Computed values

compound & space group & case & theory & remark & result \\
\hline
Si3GeO8 & C2, No. 5 & V(Si)^× center (site 1 of 2), 24-atom cell & r²SCAN & doubtful & largest on-site spin moment 0.855 μB \\
hcp Cu & - & (10-11) facet, 5.9 Å film & GGA-PBEsol & - & mean density of states in a window of roughly ±0.2 eV centred on E_F 0.336 states/eV per atom \\
PtPd2NiGe4 & Pm & As substituting for Ge (next to 2 Ni, 3 Pd and 1 Pt), 25% As & GGA-PBE & - & mean density of states in a window of roughly ±0.4 eV centred on E_F 0.388 states/eV per atom \\
NaMoO2 & R-3m, No. 166 & (11-20) facet, 5.7 Å film & GGA-PBE & doubtful: it includes the strain energy of another functional's geometry & surface energy γ 0.72 J/m^2 \\
PdNi & Pmmn, No. 59 & (100) facet, 5.4 Å film & GGA-PBE & - & average nearest-neighbor distance ⟨d_NN⟩ 2.481 angstrom; slab thickness between the outermost nuclei 4.103 angstrom; shortest nearest-neighbor distance 2.443 angstrom \\
TiNbO4 & Cmmm, No. 65 & (100) facet, 9.9 Å film & r²SCAN & - & surface energy γ 1.02 J/m^2 \\
HfSiC2 & P3m1 & P substituting for C (next to 1 Hf and 3 Si), 1 in 18 & GGA-PBEsol & - & ΔE_sub -0.98 eV \\
CdZnTe2 & I-42d & (110) surface, 11.1 Å film & HSE & - & calculated bandgap energy 2.36 eV \\